{"compound": "ZrSc2N3", "space_group": "P-3m1", "method": "r2SCAN meta-GGA", "relative area of the {0001} form in the equilibrium morphology [%]": 0.0}
{"compound": "NdRh3B2", "space_group": "P6/mmm", "method": "r2SCAN+rVV10", "relative area of the {0001} form in the equilibrium morphology [%]": 0.0}